DFT results

Compound, Symmetry, System, Method, Remark, Result
HfO2, Pca21, "interstitial N, in the lowest form on its migration path", DFT-HSE06, depends on the cell's size; a rival form or path lies close; not checked against measurements, "relaxation volume (charge -3, Fermi level at the valence band top) 11.2 Å³; relaxation volume (charge -3, Fermi level at the conduction band bottom) 7.0 Å³"
amorphous In-Zn oxide (In:Zn = 1:1), -, "Zn atom (bonded to 4 O; 3.53 Å from the defect) at an O vacancy holding two H (charge +2; as one H on metal and a hydroxyl; the missing O was bonded to 2 In and 1 Zn; nearest metals Zn at 1.9 Å, In at 2.0 Å, In at 2.3 Å, In at 3.2 Å and In at 3.4 Å)", DFT-r2SCAN, "not checked against measurements; a learned potential made the glass; without the cell's charged background, about 0.2 eV higher per unit of positive charge; with the core hole its sign may differ", initial-state Zn 1s binding-energy shift (relative to its element's mean in the defect-free film) 0.10 eV; initial-state Zn 1s binding-energy shift (relative to the same atom without the defect) -0.07 eV
SiH4 adsorbed on the clean TiC(100) surface, -, "coverage 0.82 per nm², reacted: split into SiH3 (on C and Ti) and H (on C), 1 Si-H bond opened", rev-vdW-DF2, the same calculation in r2SCAN+rVV10 missed its lab check; other products may be lower, reactive adsorption energy from the gas (negative if exothermic) -1.81 eV
atomic F adsorbed on Ru/Si-terminated CsCl-type RuSi(110), -, -, RPBE//rev-vdW-DF2, the same calculation in rev-vdW-DF2 missed its lab check on binding energies, harmonic free energy of adsorption at 10 Pa (200 °C) -3.30 eV; harmonic free energy of adsorption at 10 Pa (300 °C) -3.09 eV; harmonic free energy of adsorption at 10 Pa (400 °C) -2.89 eV
SiC, P63mc, "recoiling Si atom, 4H polytype, on one of the polytype's inequivalent sites, bonded to 4 C, 192-atom cell at 0 K, kicked along [-0.2 -0.8 1 0.35], 54° from pointing at a bonded neighbour, on a line that passes 0.7 Å from the Si atom 4.3 Å ahead", r2SCAN molecular dynamics, not checked against measurements, energy stored in the relaxed damage (after a recoil of 67.5 eV) 17.93 eV; energy stored in the relaxed damage (after a recoil of 74 eV) 19.58 eV
"zinc- and silicon-codoped wurtzite GaN, with 8.33% and 8.33% of cation sites occupied, respectively", -, "(0001) film at -2% biaxial strain, one quasi-random Ga40Zn4Si4N48 cell", DFT-r2SCAN, not checked against measurements, lattice constant a 3.106 Å; lattice constant c 5.219 Å
gas-phase ion-pair formation e⁻ + Ru(allyl)2(CO) → Ru(allyl)(CO)⁺ + allyl⁻ + e⁻, -, -, r2SCAN-D4//ωB97X-D3(BJ), not checked against measurements, thermochemical threshold energy at 0 K 9.51 eV
gas-phase dissociation In(acac)3 → In(acac)2 + acac, -, acac: acetylacetonato, ωB97M-V//ωB97X-D3(BJ), not checked against measurements, bond dissociation energy at 0 K 3.86 eV
beta-trisilicon tetranitride, -, "oxygen interstitial defect complexed with a magnesium-on-silicon substitution, in its lowest form at each charge", DD-r2SCAN, not checked against measurements, "relaxation volume (charge -2, Fermi level at the valence band top) 10.9 Å³; relaxation volume (charge -2, Fermi level at the conduction band bottom) 6.4 Å³; slope of the formation energy with tensile biaxial strain in the (001) plane (charge -2, Fermi level at the valence band top) -168 meV/%; slope of the formation energy with tensile strain under uniaxial stress along [100] (charge -2, Fermi level at the valence band top, minimum over orientations) -137 meV/%; slope of the formation energy with tensile strain under uniaxial stress along [100] (charge -2, Fermi level at the valence band top, maximum over orientations) 34 meV/%"
oxygen vacancy in amorphous In–Ga–Zn–O (In:Ga:Zn = 4:2:3), -, mean over O sites bonded to 3 In, DFT-r2SCAN, a learned potential made the glass; not checked against measurements, energy relative to the average O site (charge +2) 0.05 eV
dimerized Si(100)-(2×1) with one terminal Si-H bond per dimer atom, -, "etch step (*Si)2(*SiH)Si(CH3) + HF(g) → (*Si)2SiF(CH3) + *SiH2 (HF breaking the Si-Si dimer bond), 1.18 nm² cell", r2SCAN+rVV10, -, length of the new Si-F bond in the product 1.62 Å; length of the new Si-H bond in the product 1.48 Å
GeO2 on (001) germanium (model 2), -, O atom (bonded to 2 Ge at 1.75 Å with an angle of 132°; 3.6 Å from the defect's centre; 1.0 Å into the Ge from the interface) at a Ge dangling bond (backed by two O and one Ge) (charge -1; 1.5 Å into the amorphous GeO2 from the interface) in a stack, PBEsol ΔSCF on HSE06 geometries, atoms' shifts narrowly missed their lab check; one small model of the interface, core-level O 1s binding-energy shift (relative to the same atom without the defect) -0.27 eV; initial-state part of the O 1s shift (relative to the same atom without the defect) -0.25 eV; final-state (screening) part of the O 1s shift (relative to the same atom without the defect) -0.02 eV
Ga adatom on suspended graphene containing a divacancy (DV), -, -, r2SCAN+rVV10, this method missed its lab check, "binding energy (at its deepest site, against the free atom, positive if bound) 4.71 eV; energy relative to the free atom (at the transition state for passing through) -1.71 eV; energy relative to bulk Ga (at its deepest site) -1.68 eV; energy relative to bulk Ga (at the transition state for passing through) 1.32 eV; energy relative to an adatom on the pristine sheet (at its deepest site) -3.73 eV; energy relative to an adatom on the pristine sheet (at the transition state for passing through) -0.73 eV"
gas-phase dissociative ionization e⁻ + HiPr-fmd → CH3CHNHCHNCH(CH3)2 + CH3⁺ + 2 e⁻, -, "parent molecule: N,N'-diisopropylformamidine", PBE0-D3(BJ)//ωB97X-D3(BJ), -, thermochemical threshold energy at 0 K 13.31 eV
LaRh2B2C, "I4/mmm, tetragonal", r2SCAN structure, LAK, -, mean Fermi velocity 5.96 ×10⁵ m/s
the reaction CHCHCHCCHC* + O* → CCHCHCCHC* + OH* on Rh(111), -, -, harmonic transition-state theory on rev-vdW-DF2, this method missed its lab check on barriers, "log10 of the forward rate constant in s⁻¹ (200 °C, per site at unit coverages) 0.1; log10 of the forward rate constant in s⁻¹ (300 °C, per site at unit coverages) 2.4; log10 of the forward rate constant in s⁻¹ (400 °C, per site at unit coverages) 4.0; log10 of the backward rate constant in s⁻¹ (300 °C, per site at unit coverages) 2.3"
P substituting for Co at the Σ5 (310)[001] symmetric tilt grain boundary in fluorite CoSi2, -, one solute atom per 0.89 nm², DFT-r2SCAN, not checked against measurements; the host has moments that may be an artifact; the fracture surfaces are metastable, Rice-Wang change in the work of separation per solute atom (negative if embrittling) (solute left where the cleavage finds it) -1.54 eV; change in the work of separation per area (solute left where the cleavage finds it) -0.28 J/m²; free-surface segregation energy from a substitutional site in bulk CoSi2 (negative if bound) (solute left where the cleavage finds it) -2.13 eV
hydroxylated α-cristobalite SiO2(101) with 4.9 single silanols per nm², -, "reaction O-SiMe3* + MoO2Cl2 → O-MoO2Cl* + SiMe3Cl (inhibitor's displacement; following O-H* + SiMe3(NMe2) → O-SiMe3* + HNMe2; the grafted Si is bonded to one O of the surface), 1.63 nm² cell", r2SCAN+rVV10, -, zero-point correction to the activation barrier (from the adsorbed state) 0.02 eV; zero-point correction to the transition-state energy (relative to the separated reactants) 0.04 eV; zero-point correction to the adsorption energy before reaction 0.02 eV; zero-point correction to the reaction energy (from the separated reactants to the separated products) -0.01 eV
clean TiSi2(001) with the C54 structure, -, "acetylacetone (enol) adsorbed, 1.57 nm² cell", transition-state theory on r2SCAN+rVV10, not checked against measurements; the slab has a lower form, Arrhenius activation energy of molecular desorption (250 °C) 2.37 eV; log10 of the prefactor of molecular desorption in s⁻¹ (250 °C) 18.8; log10 of the rate constant of molecular desorption in s⁻¹ (150 °C) -9.5; log10 of the rate constant of molecular desorption in s⁻¹ (250 °C) -4.0; log10 of the rate constant of molecular desorption in s⁻¹ (350 °C) -0.4; log10 of the rate constant of molecular desorption in s⁻¹ (450 °C) 2.2
a C dangling bond (backed by three Si) near the interface of SiO2 on the polar faces of 4H-SiC (model 4), -, "0.9 Å into the 4H-SiC from interface 2, the C face, (000-1), of 4H-SiC against SiO2", DFT-HSE06, one site in one model; shallow levels aren't counted, stable charge with the Fermi level at the VBM of 4H-SiC 0.00 e; stable charge with the Fermi level at the CBM of 4H-SiC -1 e
the reaction NH2* → NH* + H* on Al/Ni-terminated NiAl(110), -, -, harmonic transition-state theory on r2SCAN+rVV10//rev-vdW-DF2, the same calculation in rev-vdW-DF2 missed its lab check on barriers, "log10 of the forward rate constant in s⁻¹ (200 °C) 5.4; log10 of the forward rate constant in s⁻¹ (300 °C) 6.8; log10 of the forward rate constant in s⁻¹ (400 °C) 7.7; log10 of the backward rate constant in s⁻¹ (300 °C, per site at unit coverages) 2.8"
an isolated pair of neutral S and Os atoms, -, "lowest electronic state found, the interaction energy over the bare nuclei's repulsion", scalar-relativistic r2SCAN, not checked against measurements, screening function (0.7 Å apart) 0.0218; screening function (0.8 Å apart) 0.0151; screening function (0.9 Å apart) 0.0104
"zinc- and silicon-codoped wurtzite GaN, with 12.5% and 12.5% of cation sites occupied, respectively", -, "stress-free, one quasi-random Ga36Zn6Si6N48 cell", DFT (LDA), the same calculation in r2SCAN+rVV10 missed its lab check, optical permittivity perpendicular to c 5.66; optical permittivity along c 5.87
glassy phosphosilicate network of composition Si32P4O74 with 0.125 P atoms per Si, -, "reaction Si-O + HBr → Si-Br + H-O of one molecule with one Si-O bond, at one 1.63 Å bond picked for a low transition state, with the attacked Si bonded to 4 O, and the leaving O to 2 Si at an angle of 126° to the bond, in the product", r2SCAN+rVV10, the glass is a bond-switching model; the attacked bond doesn't fully break, distance from the attacked Si to the leaving O 2.02 Å; distance from the attacked Si to the molecule's Br 2.31 Å; distance from the molecule's Br to the transferred H 2.45 Å; distance from the leaving O to the transferred H 0.97 Å